DFT results

amorphous SiO2 with 4.1 OH per nm², HfI4 adsorbed on a full inhibitor layer of butylphosphonic acid (bound by BuPO3H2 + OH* → PC4H10O3* + H2O; 3.4 per nm²), 1.45 nm² cell by ωB97M-V//r²SCAN+rVV10 (remark: not checked against measurements; one patch of a glass that a learned potential made; the slab has a lower form) -> molecular adsorption energy (negative if bound) -2.13 eV